[rev-vdW-DF2] solid Al(C4H10O)Cl3 (C4H10O has SMILES CCOCC), molecular crystal, space group P21/c, 4 formula units per primitive cell (remark: this method missed its lab check on differences between like compounds; probably too high, as the crystal has no thermal expansion or disorder): entropy of sublimation at 298 K and 1 bar = 201 J/(mol K)
[rev-vdW-DF2] solid Ru(C5H4F)2 (C5H4F has SMILES Fc1cc[cH-]c1), molecular crystal, space group P21/c, 4 formula units per primitive cell, hypothetical packing copied from the Fe analogue (remark: this method missed its lab check on differences between like compounds; probably too high, as the crystal has no thermal expansion or disorder): entropy of sublimation at 298 K and 1 bar = 208 J/(mol K)
[rev-vdW-DF2] sublimation Cu2(C10H17N2)2(s) → Cu2(C10H17N2)2(g) (C10H17N2 has SMILES CC1(C)CC2CC(C)(C)[N-]C2=N1), molecular crystal, space group Pbca, 4 formula units per primitive cell (remark: this method missed its lab check on differences between like compounds; probably too high, as the crystal has no thermal expansion or disorder): entropy of sublimation at 298 K and 1 bar = 232 J/(mol K)
[rev-vdW-DF2] solid Co(tBu-amd)2, molecular crystal, space group Aea2, 2 formula units per primitive cell (remark: this method missed its lab check on differences between like compounds; probably too high, as the crystal has no thermal expansion or disorder; a very soft mode may overstate the entropy and pressure): entropy of sublimation at 298 K and 1 bar = 287 J/(mol K)
[rev-vdW-DF2] solid C3H6F5NOSi (SMILES C[N+]1(C)O[Si-]1(F)(F)C(F)(F)F), molecular crystal, space group Pnma, 4 formula units per primitive cell (remark: this method missed its lab check on differences between like compounds; probably too high, as the crystal has no thermal expansion or disorder): entropy of sublimation at 298 K and 1 bar = 183 J/(mol K)
[rev-vdW-DF2] sublimation 1/2 Ti2(C6H18N4Si)2(NMe2)4(s) → TiC10H30N6Si(g) (C6H18N4Si has SMILES CN(C)[Si]([N-2])(N(C)C)N(C)C), molecular crystal, space group P-1, 1 formula unit per primitive cell (remark: this method missed its lab check on differences between like compounds; probably too high, as the crystal has no thermal expansion or disorder): entropy of sublimation at 298 K and 1 bar = 290 J/(mol K)
[rev-vdW-DF2] solid Fe(C4H6)(CO)3 (C4H6 has SMILES C=CC=C), molecular crystal, space group P212121 (remark: this method missed its lab check on differences between like compounds; probably too high, as the crystal has no thermal expansion or disorder): entropy of sublimation at 298 K and 1 bar = 190 J/(mol K)
[rev-vdW-DF2] solid Ni(C12H28NP2STe)2 (C12H28NP2STe has SMILES CC(C)P(=S)(N=P([Te-])(C(C)C)C(C)C)C(C)C), molecular crystal, space group P-1, 1 formula unit per primitive cell (remark: this method missed its lab check on differences between like compounds; probably too high, as the crystal has no thermal expansion or disorder): entropy of sublimation at 298 K and 1 bar = 311 J/(mol K)
[rev-vdW-DF2] solid Sn(Me)Cl3, molecular crystal, space group Pna21 (remark: this method missed its lab check on differences between like compounds; probably too high, as the crystal has no thermal expansion or disorder): entropy of sublimation at 298 K and 1 bar = 181 J/(mol K)
[rev-vdW-DF2] sublimation 1/2 Ga2(C2H7N2)2(Me)4(s) → GaC4H13N2(g) (C2H7N2 has SMILES CN(C)[NH-]), molecular crystal, space group P-1, 1 formula unit per primitive cell (remark: this method missed its lab check on differences between like compounds; probably too high, as the crystal has no thermal expansion or disorder): entropy of sublimation at 298 K and 1 bar = 228 J/(mol K)
[rev-vdW-DF2] sublimation Al2(C4H10NO)2(Me)4(s) → Al2(C4H10NO)2(Me)4(g) (C4H10NO has SMILES CNCCC[O-]), molecular crystal, space group P21/c, 2 formula units per primitive cell (remark: this method missed its lab check on differences between like compounds; probably too high, as the crystal has no thermal expansion or disorder): entropy of sublimation at 298 K and 1 bar = 231 J/(mol K)
[rev-vdW-DF2] solid Ta(C9H20N3)(NMe2)4 (C9H20N3 has SMILES CCN=C([N-]C(C)(C)C)N(C)C), molecular crystal, space group P21/c, 4 formula units per primitive cell (remark: this method missed its lab check on differences between like compounds; probably too high, as the crystal has no thermal expansion or disorder): entropy of sublimation at 298 K and 1 bar = 226 J/(mol K)
[rev-vdW-DF2] process 2 Be(BH4)2(cr) → Be2B4H16(g), chain structure, space group I41cd, 8 formula units per primitive cell (remark: this method missed its lab check on differences between like compounds; probably too high, as the crystal has no thermal expansion or disorder): entropy of sublimation at 298 K and 1 bar = 213 J/(mol K)
[rev-vdW-DF2] solid Ru(C5H4Br)(C5H5) (C5H4Br has SMILES Brc1ccc[cH-]1), molecular crystal, space group P21/m, 2 formula units per primitive cell (remark: this method missed its lab check on differences between like compounds; probably too high, as the crystal has no thermal expansion or disorder): entropy of sublimation at 298 K and 1 bar = 206 J/(mol K)
[rev-vdW-DF2] solid Ti(C7H9N)Br4 (C7H9N has SMILES Cc1cccc(C)n1), molecular crystal, space group C2, 2 formula units per primitive cell (remark: this method missed its lab check on differences between like compounds; probably too high, as the crystal has no thermal expansion or disorder): entropy of sublimation at 298 K and 1 bar = 210 J/(mol K)
[rev-vdW-DF2] the sublimation 1/2 Ta2(OiPr)8(OMe)2(s) → TaC13H31O5(g), molecular crystal, space group P-1, 1 formula unit per primitive cell (remark: this method missed its lab check on differences between like compounds; probably too high, as the crystal has no thermal expansion or disorder; a very soft mode may overstate the entropy and pressure): entropy of sublimation at 298 K and 1 bar = 302 J/(mol K)